Calculated properties

Ag substituting for Mo in MoO3-II [P21/m] (1 in 8) was studied in r2SCAN+rVV10, where its total spin magnetic moment of the cell equals 3 Bohr magnetons and its maximum local spin moment equals 1.745 Bohr magnetons.

Within r²SCAN, Cu$_{Zn}$ in tetragonal ordered Mg$_{0.2}$Cd$_{0.4}$Zn$_{0.4}$O [I$\bar{4}$m2] (1 in 10) is found to have a total spin magnetic moment of the cell of 1 Bohr magnetons and a maximum local spin moment of 0.665 Bohr magnetons.

Neutral V$_{Sb}$ (site 3 of 3) in monoclinic GaAl$_{5}$As$_{3}$Sb$_{3}$ [Cm] (24-atom cell) was studied in r²SCAN (remark: doubtful: the moment doesn't fit the electron count, so bands are partly filled on this k-mesh), where its total spin magnetic moment of the cell equals 0.777 Bohr magnetons and its maximum local spin moment equals 0.066 Bohr magnetons.

Within GGA-PBEsol, vanadium replacing Ga in tetragonal Ga$_{2}$S$_{2}$Te [I4$_{1}$md] (1 in 12) is found to have a total spin magnetic moment of the cell of 2 Bohr magnetons and a maximum local spin moment of 1.643 Bohr magnetons.

Sn$_{In}$ in a sheet of InS (1 in 18) was studied in r²SCAN (remark: doubtful), where its total spin magnetic moment of the cell equals 0.500 Bohr magnetons and its maximum local spin moment equals 0.077 Bohr magnetons.

Vanadium replacing Cu in 2H-ScCuO$_{2}$ [P6$_{3}$/mmc] (25% V) was studied in GGA-PBEsol (remark: doubtful: the moment doesn't fit the electron count, so bands are partly filled on this k-mesh), where its total spin magnetic moment of the cell equals 2.12 Bohr magnetons and its maximum local spin moment equals 1.400 Bohr magnetons.

P$_{O}$ in zircon-type BiVO$_{4}$ (1 in 24) was studied in r²SCAN, where its total spin magnetic moment of the cell equals 1 Bohr magnetons and its maximum local spin moment equals 0.432 Bohr magnetons.

Within rSCAN, neutral Li$_{i}$ in rhombohedral SrBiO$_{3}$ [R3] (30-atom cell) is found to have a total spin magnetic moment of the cell of 1 Bohr magnetons and a maximum local spin moment of 0.134 Bohr magnetons.